ordered Ga0.4Al0.6N (I-4m2), tin-on-aluminum substitution (site 1 of 2), 1-in-15 replacement / r2SCAN / substitutional energy: 5.72 eV
Pd2Sn (Pnma), Bi substituting for Sn, 1 in 8 / PBEsol / electronic DOS in a window of about ±0.4 eV centered on the Fermi energy: 0.388 states/eV per atom